We ran MS2 on an ultrathin sheet of GeSb2Se2Te2 (R3m) (layer count 2) (remark: doubtful) and found that its ionization energy is 5.16 eV.